First-principles data

Mn1 Ru2 Ta1 (P4/mmm); r2SCAN; mean Bader charge (Ta): 1.35 e; mean Bader charge (Mn): 0.69 e; mean Bader charge (Ru): -1.02 e
CIF3 (Cmce); HSE06; calculated band gap: 4.60 eV
SrPbMnCl6 (P-31c); HSE06; calculated band gap: 4.68 eV
Ga4 Pd4 Y3 (Immm); r2SCAN; elastic constant (C44): 11.3 GPa; elastic constant (C55): 4.1 GPa; elastic constant (C66): 65.6 GPa
CdIn₂S₄ (cadmium thioindate) (Fd3̄m); r2SCAN; field gradient Vzz (Cd): 0.00 ×10²¹ V/m²; field gradient Vzz (In): -1.72 ×10²¹ V/m²; field gradient's asymmetry (In): 0.00; quadrupole coupling size (In): 32.2 MHz; highest NQR line (In): 5.36 MHz; field gradient Vzz (S): 2.19 ×10²¹ V/m²
Co1 F6 K2 Zn1 (Fm3̄m); r²SCAN+U; formation energy: -2.77 eV per atom
Mn1 Te10 Ti5 (P1̄); r²SCAN+rVV10; electrons per atom (filled shells, Mn 3d): 5.5; band centre from the Fermi level (filled shells, Mn 3d): -3.58 eV; electrons per atom (filled shells, Ti 3d): 2.8; band centre from the Fermi level (filled shells, Ti 3d): -2.33 eV; electrons per atom (filled shells, Te 5s): 1.8; band centre from the Fermi level (filled shells, Te 5s): -11.46 eV
Rh1 Y1 Zn2 (Cmcm); r2SCAN; volume: 17.8 Å³ per atom
TlLa(SO4)2 (R-3m); r2SCAN; electron density of states mass: 48 m_e; effective density of conduction states at 300 K: 8.4e+21 per cm³; distance to the next conduction band: 0.00 eV; hole mass: 2.9 m_e; hole density of states mass: 4.3 m_e; effective density of valence states at 300 K: 2.2e+20 per cm³
Ru1 Y5 (C2/m); r2SCAN; bulk modulus: 48 GPa
NaHg6Tl (P4/mmm); r2SCAN; formation energy: -0.12 eV per atom
CrAgAl2 (P4/mmm); r2SCAN; nearest neighbours (Cr–Al): 2.61 Å; nearest neighbours (Ag–Al): 2.83 Å
Ag1 F5 Ru1 (C2/c); r2SCAN; mean Bader charge (Ag): 0.90 e; mean Bader charge (Ru): 2.19 e; mean Bader charge (F): -0.62 e
MnGa2O4 (I-4); r²SCAN+U; electron effective mass: 0.36 electron masses
C1 Fe3 V3 (Fd3̄m); r2SCAN; states at the Fermi level: 0.72 per eV per atom
Ga2 In1 Mg1 (Pmmn); r2SCAN; density: 5.66 g/cm³